Compound; Case; Functional; Remark; Stable charge with the Fermi level at the VBM of 4H-SiC [e]; Stable charge with the Fermi level at the CBM of 4H-SiC [e]
an O vacancy with added Cl near the interface of nitrided SiO2 on the polar faces of 4H-SiC; 0.9 Å into the amorphous SiO2 from interface 1, the Si face, (0001), of 4H-SiC against nitrided SiO2; TASK; "one site in one model; shallow levels aren't counted"; 1; 0.00